| formula | symmetry | system | method | result |
|---|---|---|---|---|
| La12Co6Te | Im-3, #204 | - | r2SCAN | paramagnetic Curie–Weiss temperature 124 K |
| CuNi2TeO6 | P1, #1 | - | r2SCAN+U | per-axis rms displacement of Cu atoms from equilibrium at 298 K 0.073 angstrom; per-axis rms displacement of Ni atoms from equilibrium at 298 K 0.068 angstrom; per-axis rms displacement of Te atoms from equilibrium at 298 K 0.054 angstrom; per-axis rms displacement of O atoms from equilibrium at 298 K 0.074 angstrom |
| Zr2Co2Zn | Immm, #71 | - | r2SCAN+SOC | magnetocrystalline anisotropy constant 0.084 MJ/m³; E_MCA 0.021 meV per magnetic atom |
| barium pentatitanate (BaTi5O11) | P21/c, #14 | Mn_Ti, site 4e at 0.49 0.17 0.07, in the growth that favours it most | r2SCAN with HSE06 band edges | defect formation energy E^f for a mid-gap Fermi level -0.05 eV |